1. rock-salt BaO (Fm-3m): an optimally tuned hybrid (PBE-based) tuned short-range Fock exchange fraction α 22.9 %, quadratic spread of the Wannier function used to tune the functional 1.79 Å²
2. Cd4TeSe3 (Pmm2): an optimally tuned hybrid (PBE-based) tuned short-range Fock exchange fraction α 34.0 %, quadratic spread of the Wannier function used to tune the functional 3.42 Å²
3. MgHgTe2 (R3m): an optimally tuned hybrid (PBE-based) tuned short-range Fock exchange fraction α 40.0 %, quadratic spread of the Wannier function used to tune the functional 2.99 Å²
4. orthorhombic HfRbF5 (Cmce, #64): an optimally tuned hybrid (PBE-based) tuned short-range Fock exchange fraction α 43.8 %, quadratic spread of the Wannier function used to tune the functional 0.66 Å²